| compound | case | functional | remark | result |
|---|---|---|---|---|
| (100) silicon with a 2×1 dimer reconstruction and every dimer atom singly Cl-terminated | etch step (*Si)2CCl2 + HCl(g) → (*Si)CHCl2 + *SiCl (HCl breaking the C-Si back bond; once the site has reacted with 1 Cl2; C in place of the reacting Si atom), supercell cross-section 1.18 nm² | transition-state theory on rev-vdW-DF2//r2SCAN+rVV10 | r2SCAN+rVV10 missed its lab check on barriers; a lower path may exist; includes the strain of a crowded layer | log10 of the rate of passage through the TS in s⁻¹ per free site from the gas-phase reactant at 1 Torr and 25 °C -28.4; log10 of the rate of passage through the TS in s⁻¹ per free site from the gas-phase reactant at 1 Torr and 250 °C -14.9; log10 of the rate of passage through the TS in s⁻¹ per free site from the gas-phase reactant at 1 Torr and 600 °C -7.6; log10(k/s⁻¹) for barrier crossing from the adsorbed state at 25 °C -22.7; log10(k/s⁻¹) for barrier crossing from the adsorbed state at 250 °C -8.5 |
| reaction CHC* → CH* + C* on Ru(0001) precovered with 3.9 CO per nm² | cell cross-section 1.02 nm^2 | r2SCAN+rVV10//rev-vdW-DF2 | not checked against measurements | reaction energy with each species adsorbed separately -0.25 eV |
| Mo self-diffusion along the Σ5 (210)[001] symmetric tilt grain boundary in bcc Mo | - | DFT-r2SCAN | this method missed its lab check; may depend on the cell's width | diffusion activation energy along [001], including any defect formation 0.81 eV; diffusion activation energy along [1-20], including any defect formation 2.30 eV; change in diffusion activation energy from bulk to boundary (direction of lowest activation energy) -3.60 eV |
| an O vacancy in amorphous InGaZnO4 | 168-atom sample no. 1 | DD-PBE0 | a learned potential made the glass; not checked against measurements | CTL (+2/0) depth from the CBM, most stable site at each charge 0.27 eV |
| an interstitial N2 molecule in amorphous In-Ga oxide (In:Ga = 2:1) | at a site beside a void where it rests at charge 0 as an N2 molecule, with N bonded to no metal, and N bonded to no metal, Fermi level at the conduction band minimum, against N2 gas | DD-PBE0 | a learned potential made the glass; not checked against measurements; without dispersion; one site in one model | E^f (q = 0) 1.41 eV |
| dissociative attachment of a free electron to ReOF (gas phase, products ReF⁻ and O) | - | CCSD(T)//ωB97X-D3(BJ) | not checked against measurements; some of this molecule's thresholds have a large triples correction | thermochemical threshold at 0 K 5.31 eV |
| 2-atom Cu cluster on β-Si3N4(0001) with 6.0 Si-H and 6.0 NH per nm² | lowest-energy geometry found, no chemical reaction with the support | HSE06+D3(BJ)//r2SCAN+rVV10 | the same calculation in r2SCAN+rVV10 missed its lab check | energy gain per atom on clustering of isolated adatoms (positive if clustering is favourable) 1.08 eV; ΔE for detaching one adatom to infinite separation on the surface 2.16 eV; average energy per atom needed to remove all atoms of the cluster from the surface to vacuum as free atoms 1.68 eV |
| reaction Co(PF3)* → Co* + PF3* on Co/Si-terminated CoSi(100) precovered with 15.4 Si per nm² | cell cross-section 1.17 nm^2 | RPBE//rev-vdW-DF2 | the surface itself rearranges; the layer rearranges into a higher form than its reference, and a lower one may exist; the barrier may be too high, as the path starts above the reactants' lowest state | activation barrier relative to the adsorbed reactant 1.36 eV; E_a of the reverse step, with the products adsorbed apart as the reference 0.44 eV |